First-principles data

monoclinic ordered Pt2Ge0.5Si0.5 [No. 12]; DFT (PBEsol) (remark: doubtful: it includes the strain energy of another functional's geometry); ΔE_f -0.5 eV atom⁻¹
rhombohedral ordered HgS0.5Te0.5 [No. 160]; DFT (PBE) (remark: doubtful: it includes the strain energy of another functional's geometry); ΔE_f -0.1 eV atom⁻¹
monoclinic AlGaIn3P4As [No. 8]; DFT (PBEsol); ΔE_f -0.3 eV atom⁻¹
monoclinic Al3NiPtCo [No. 12]; MACE-MPA-0 (machine-learned potential); ΔE_f -0.7 eV atom⁻¹
orthorhombic Mg14SiGeN12 [No. 23]; BLYP (remark: doubtful: it includes the strain energy of another functional's geometry); ΔE_f -1.0 eV atom⁻¹
RbAuC2N2 [R-3]; revPBE; ΔE_f -0.2 eV atom⁻¹
orthorhombic VNb4TaN6 [No. 38]; DFT (r2SCAN); ΔE_f -1.3 eV atom⁻¹
orthorhombic WTaN2 [No. 26]; PW91 (remark: doubtful: it includes the strain energy of another functional's geometry); ΔE_f -0.7 eV atom⁻¹
monoclinic ordered InP0.75As0.25 [No. 8]; DFT (PBEsol); ΔE_f -0.2 eV atom⁻¹
tetragonal Al5N3As2 [No. 119]; vdW-DF (remark: doubtful: it includes the strain energy of another functional's geometry); ΔE_f -0.9 eV atom⁻¹
ScNbO4 [Pc]; DFT (r2SCAN) (remark: doubtful: it includes the strain energy of another functional's geometry); ΔE_f -3.3 eV atom⁻¹
AgIn [P3m1]; PET-MAD-S 1.6 (machine-learned potential); ΔE_f 0.1 eV atom⁻¹